DFT results

a free-standing (111) film of 5 cation layers cut from polar orthorhombic (Pca21) ZrO2 (polar axis c, 1×2 cell, with 1 × (O²⁻ added on the positive face and O²⁻ taken off on the negative face) per 92 Å² cell) was studied in r²SCAN+rVV10 (remark: not checked against measurements; the k-mesh can miss a band edge), where its bulk-based EA of the positively polarized surface equals 2.99 eV and its Eea relative to the bulk conduction-band edge (negatively polarised face) equals 2.71 eV. Within one-shot HSE06 on r²SCAN+rVV10 orbitals and geometries, a free-standing HfO2 slab (parent phase: polar orthorhombic Pca21, orientation: (011), cation layers: 8) (polar axis c, with 1 H2O taken up on each face per 37 Å² cell) (remark: not checked against measurements; sensitive to the arrangement of H; the k-mesh can miss a band edge) is found to have a bulk-based EA of the positively polarized surface of 0.31 eV and an Eea relative to the bulk conduction-band edge (negatively polarised face) of 2.70 eV.